| Crystal | System | Method | Remark | ¹⁷O NMR quadrupolar coupling parameter C_Q [MHz] | Quadrupolar asymmetry parameter η_Q |
|---|---|---|---|---|---|
| low-density a-InGaZnO₄ (ρ = 5.53 g/cm³) | O atom (of a hydroxyl; neighbours Zn at 1.94 Å (which has 4 O), Ga at 2.02 Å (5 O); H at 0.964 Å; 0.96 Å from the defect) at interstitial H (charge -1; as a hydroxyl; nearest metals Zn at 2.4 Å, Zn at 2.4 Å, Ga at 2.5 Å, In at 2.9 Å and Ga at 2.9 Å) | DFT (r2SCAN) | such values missed their lab check; a learned potential made the glass; metals trap two of the electrons, and in HSE06 such forms are almost never as stable as charge +1; includes a lasting rearrangement of the glass; the sign means little, as η is near 1 | 6.58 | 0.83 |